Computed values

Task: estimate the PET-MAD-S 1.6 (machine-learned potential) result for P_Se (6-fold site) in Y3MgBa3Se8 in R-3m (1 in 16).
Answer: ΔE_sub 0.54 eV

Task: estimate the r²SCAN result for an In5P3As2(100) slab in C2 (9.4 Å film).
Answer: ⟨d_NN⟩ 2.580 Å, vertical distance between the film's topmost and bottommost nuclei 8.190 Å and shortest interatomic distance d_min 2.398 Å